Computed values

With HSE06@PBE, we obtain for the 2H delafossite AuAlO<sub>2</sub>(10-10) surface (t<sub>film</sub> = 5.1 Å) an electron affinity of 4.02 eV.

With optB88-vdW, we obtain for the ordered ZnS<sub>0.5</sub>Se<sub>0.5</sub>(11-20) surface in No. 160 (t<sub>film</sub> = 7.9 Å) an electron affinity of 4.14 eV.

With vdW-DF-C09, we obtain for the SrZnO<sub>2</sub>(0 0 1) surface in No. 62 (t<sub>film</sub> = 16.9 Å) an electron affinity of 2.95 eV.

With vdW-DF2, we obtain for a neutral Se vacancy in a sheet of Mo3Se2S4 (36-atom cell) an electron affinity of 4.77 eV.